{"compound": "wurtzite AlN", "space_group": "P63mc", "system": "B on Al's site next to B on Al's site, charge +1, spin 1/2, about C1 symmetry, nucleus: B with 3 N at 1.52 Å, part of the defect, 2.84 Å from the atom with the most spin", "method": "HSE06", "remark": "in a test radical the isotropic part was over 25% off the all-electron value", "¹¹B Fermi contact term A_iso [MHz]": 0.14, "¹¹B anisotropic hyperfine constant b (A∥ = a + 2b) [MHz]": 0.78}
{"compound": "the reaction SiH(CH3)3* → Si(CH3)3* + H* on Mo(110) precovered with 2.3 acac per nm²", "system": "1.75 nm² cell, acac: acetylacetonate", "method": "r2SCAN+rVV10//rev-vdW-DF2", "remark": "the same calculation in rev-vdW-DF2 missed its lab check on clean surfaces' barriers; the layer has a lower arrangement that the search missed; the clean surface's value is doubtful; the clean surface's cell may differ in width", "coverage-induced shift of the transition-state energy from its clean-surface value, both relative to the gas phase [eV]": 0.36}
{"compound": "zinc-blende Si0.5Ge0.5", "space_group": "F-43m, cubic", "system": "Ni atom occupying a Si lattice site, an ordered alloy, charge +1, spin 1/2, about C3v symmetry, nucleus: Si with 4 Ge at 2.40 to 2.41 Å, 3.91 Å from the atom with the most spin, mean of 3 alike", "method": "DD-PBE0 on HSE06 geometries", "remark": "sensitive to the k-mesh", "atomic spin population (Voronoi partitioning) [electrons]": 0.022}
{"compound": "monoclinic ZrO2", "space_group": "P21/c", "system": "C on O's site next to Ti on Zr's site, charge -1, spin 1/2, on the O site with 4 Zr at a mean 2.21 Å, about C1 symmetry, nucleus: Zr with 6 O at 2.04 to 2.30 Å and 1 C at 2.35 Å, 2.35 Å from the atom with the most spin", "method": "PBEsol on HSE06 geometries", "remark": "hardly checked against measurements for such a metal; this charge is never the stable one; the isotropic part lacks core polarization", "axial hyperfine parameter b of ⁹¹Zr (defined by A∥ = a + 2b) [MHz]": -14.4}
{"compound": "HNMe2 adsorbed on β-Si3N4(10-10) with 4.5 NH2 and 4.5 NH per nm²", "system": "undissociated, 0.76 molecules/nm²", "method": "r2SCAN+rVV10", "adsorbate net charge from Bader analysis [e]": 0.00, "shift in the local vacuum level above the surface upon adsorption [eV]": -0.18}
{"compound": "TS geometry for migration of atomic nitrogen into the NiSi2(111) surface terminated by Si", "system": "N overlayer of areal density 5.9 nm⁻² (3 atoms per cell), most weakly held atom between its optimal sites on the surface and no more than 2.58 Å beneath it, remainder left adsorbed", "method": "rev-vdW-DF2", "remark": "the layer reconstructs the surface, and other reconstructions may be lower; a whole plane shifted sideways, so it may depend on the slab's size; the saddle leads to a state with a displaced host atom", "frozen-host vibration frequency of the nitrogen atom for the softer of its two modes transverse to the path [cm-1]": 449, "N vibrational frequency (higher of two transverse modes, frozen lattice) [cm-1]": 636}
{"compound": "gas-phase formation of SnHCl and SiHCl3 from SnCl2 and SiH2Cl2 via ligand exchange", "method": "r2SCAN-D4//ωB97X-D3(BJ)", "remark": "not checked against measurements", "H(products) − H(reactants) at 298 K [kJ/mol]": 58.1}
{"compound": "the aqueous oxidation of the Si-H bond of SiH3-H by H2SO5", "system": "3 further explicit waters, etchant at 1 mol/L, its parts already together, one-step oxidation", "method": "LC-ωPBE-D3(BJ)/SMD//B3LYP-D4", "remark": "this method missed its lab check", "complexation free energy at 25 °C (reactant complex minus separated reactants) [kJ/mol]": 25.9, "ΔG‡ vs separated reactants (Si–O and H–O formation, Si–H and O–O cleavage, transfer of 2 H, 25 °C) [kJ/mol]": 174.5, "free energy of the product complex with respect to the isolated reactants at 25 °C [kJ/mol]": -413.9}
{"compound": "gaseous RhO(hfac)(CO)2", "system": "hfac: hexafluoroacetylacetonate", "method": "ωB97M-V//ωB97X-D3(BJ)", "remark": "a species has a lower, rearranged form", "lowest-energy spin multiplicity": 3}
{"compound": "Ru", "space_group": "P63/mmc", "system": "free-standing 0.68 nm thick (11-20) film, 5 atomic layers, with 5 Cl atoms/nm² adsorbed in an ordered layer on the top face", "method": "PBEsol on rescaled r2SCAN geometries", "remark": "this method missed its lab check on elements' work functions", "mean work function φ (upper and lower surfaces) [eV]": 4.92}
{"compound": "S adsorbed on clean Si(100)-p(2×2) with tilted dimers, 6.8 atoms/nm²", "system": "reaction H2S(g) → S(surface) + H2(g), lateral cell area of 1.18 nm²", "method": "HSE06//r2SCAN+rVV10", "remark": "r2SCAN+rVV10 missed its lab check on metals; a rebuilt layer, which a real surface needn't reach", "mean differential reaction energy over the range from zero to this coverage [eV]": -1.40}
{"compound": "TS of the ligand exchange WBr5(g) + SiCl4(g) → WBr4Cl(g) + SiBrCl3(g)", "system": "doublet reaction channel", "method": "ωB97X-D3(BJ)", "incipient Si–Br bond distance [Å]": 2.48, "BO_Mayer(Si–Br) of the forming bond": 0.71}